{"compound": "Ce₅AmN₆", "space_group": "C2/m", "method": "r²SCAN", "DOS at the Fermi level [per eV per atom]": 0.87}
{"compound": "LaPd₈", "space_group": "I4/mmm", "method": "r²SCAN", "DOS at the Fermi level [per eV per atom]": 0.96}
{"compound": "BaRh", "space_group": "Pnma", "method": "r²SCAN", "DOS at the Fermi level [per eV per atom]": 0.45}
{"compound": "AgAl2", "space_group": "P-3m1", "method": "r²SCAN", "DOS at the Fermi level [per eV per atom]": 0.24}
{"compound": "Sr₆Pd₂PtN", "space_group": "P2₁/c", "method": "r²SCAN", "DOS at the Fermi level [per eV per atom]": 0.62}
{"compound": "Ti4Rh3Pd2", "space_group": "C2/m", "method": "r²SCAN", "DOS at the Fermi level [per eV per atom]": 0.59}
{"compound": "Y₂ScAu", "space_group": "Imm2", "method": "r²SCAN", "DOS at the Fermi level [per eV per atom]": 0.83}
{"compound": "La₂Au₄InGe₃", "space_group": "P4̄m2", "method": "r²SCAN", "DOS at the Fermi level [per eV per atom]": 0.37}